Simulation summary

When Hf(C5H7O2)(OH)(H2O)4²⁺ (aq) (pentagonal bipyramidal, singlet, ligand bound by 2 carbonyl O; ligand, in any protonation state: acetylacetonate) is calculated with B3LYP-D4/C-PCM with no outer waters, the shortest bond length from Hf to the ligand's carbonyl O is 2.115 Å, the longest bond length from Hf to the ligand's carbonyl O is 2.126 Å, the Hf–OH distance is 1.925 Å, the length of the shortest Hf–OH₂ bond is 2.260 Å and the maximum Hf–O(water) bond length is 2.305 Å.

When CHCNCH on Al/Ir-terminated IrAl(110) is calculated with rev-vdW-DF2, the q_Bader(ads) is -1.21 e, the ΔΦ (after minus before adsorption) at one adsorbate per 1.02 nm² is -0.04 eV and the highest-frequency harmonic mode of the adsorbate is 3002 1/cm.

When ZrCp2 adsorbed on Si-terminated ZrSi2(021) (axes c < a < b) is calculated with optB88-vdW//rev-vdW-DF2 (remark: the same calculation in rev-vdW-DF2 missed its lab check), the E_f [reference phases: Zr(s), CH4(g), H2(g)] is 7.89 eV.

We ran RPBE on non-defect Si–Si bond near the interface of Si(001) covered by SiO2 (0.2 Å into the amorphous SiO2 from interface 2, total charge 0, reaction: Si-Si + HCl → Si-Cl + H-Si) (remark: one path at one site in one model; an end point may not be fully relaxed; more than one step, with one saddle converged; the path dips below its end; not checked against measurements) and found that its Ea,rev is 0.75 eV.

When the etch step H(g) → H (on its neighbour Si), with the surface's Ge-Si parted (the first reaction of H• near the Ge-Si back bond of (*Si)2GeF2; once the site has reacted with 1 F2) on Si0.5Ge0.5(100) (2×1) reconstruction with one F on each atom of the dimers (at a site where one Si atom starts bonded to Si at 2.35, Ge at 2.39, Ge at 2.39, Ge at 2.40 Å, 1.22 nm² cell) is calculated with r2SCAN+rVV10 (remark: one random arrangement of the alloy), the reaction ZPE change, ΔZPE_rxn (product minus separated reactants) is 0.18 eV.

We ran rev-vdW-DF2//r2SCAN+rVV10 on the etch step *MoCl2 + *Cl → MoCl3(g) (the Mo is an adatom, and takes Cl from the terrace) on Mo(110) bearing 3.6 terrace Cl per nm² (1.12 nm² cell) (remark: not checked against measurements) and found that its energy change to the adsorbed product in its lowest-energy binding mode found is 0.96 eV.

When a C atom (in C2H6N; bonded to 3 H and N; one of 2 alike) of the adsorbed product of the step SiMe3(NMe2) → SiMe3* + NMe2* on bare Pd(111) surface (coverage 0.95 per nm²) is calculated with PBEsol ΔSCF on r2SCAN+rVV10 geometries (remark: its lab check passed, but had no case like this; the product may have lower forms), the binding energy of the C 1s photoemission line (zero at the Fermi level, calibrated using one measured line) is 284.81 eV.

We ran harmonic transition-state theory on optB88-vdW//rev-vdW-DF2 on H atom transfer from adsorbed SiH2Cl2 to the Si-terminated CoSi2(111) surface, leaving SiHCl2* (remark: the same calculation in rev-vdW-DF2 missed its lab check on barriers; the saddle is mainly another motion than the bond's breaking) and found that its log10 of the forward rate constant in s⁻¹ at 200 °C is 8.2, its log10 of the forward rate constant in s⁻¹ at 300 °C is 8.9, its log10 of the forward rate constant in s⁻¹ at 400 °C is 9.4, its common logarithm of the rate constant of the back reaction in s⁻¹ per site, at 300 °C and unit coverages is 1.9 and its log10 of the reactive sticking probability at 300 °C is -3.3.